At the HSE06 level, a tin-on-bismuth substitution (SnBi) in Cu4BiP10 (R3m, rhombohedral) (1 in 4) shows a density of electronic states g(E) within roughly 0.4 eV on either side of the Fermi level of 0.137 states/eV per atom.
According to r2SCAN-L, neutral scandium on the aluminum site (ScAl) in Sc9HfAl2 (P4/mmm, tetragonal) (24-atom cell) has a density of electronic states g(E) within roughly 0.4 eV on either side of the Fermi level of 1.383 states/eV per atom.